Calculated properties

freestanding anatase-phase (I41/amd) TiO2 nanosheet with (101) faces and 2 cation layers, without adsorbed species / r2SCAN on r2SCAN+rVV10 geometries (remark: not checked against measurements; these methods wrongly put other TiO2 phases below rutile) / relative energy with respect to the bulk rutile phase (P42/mnm): 320.7 meV per cation / energy of the bulk counterpart above bulk rutile (P42/mnm): -42.5 meV per cation